{"compound": "cubic TiN", "space_group": "Fm-3m", "system": "under a constant hydrostatic pressure of 4 GPa, in tension along [111], other stresses relaxed, stress and strain counted from the hydrostatic state", "method": "DFT (r2SCAN)", "remark": "past the first instability in r2SCAN", "bond distance r_Ti–N (bond with the largest elongation, ε_tensile = 47.5%) [Å]": 2.423}